1. Y12O12(CN2)4TeSe (P2_1/m): r2SCAN total magnetic moment per atom 0.0 μB/atom
2. LiTi16Ta5C14O9 (P1): r2SCAN total magnetic moment per atom 0.0 μB/atom
3. Ta11Se2S3 (C2/m): r²SCAN+rVV10 total magnetic moment per atom 0.0 μB/atom
4. K3WAsSe3 (Pnma): r2SCAN total magnetic moment per atom 0.0 μB/atom
5. La2Y5Hf6N15 (C2/m): r2SCAN total magnetic moment per atom 0.0 μB/atom
6. BaIr2P2 (I4/mmm): r²SCAN+rVV10 total magnetic moment per atom 0.0 μB/atom
7. TiNbN2 (C2/m): r2SCAN total magnetic moment per atom 0.0 μB/atom
8. CsPt2Se3 (R-3m): r2SCAN total magnetic moment per atom 0.0 μB/atom